First-principles data

Compound; Case; Method; Zero-point energy [eV]
gaseous VH(OEt)3; name: triethoxohydridovanadium; ωB97X-D3(BJ); 5.976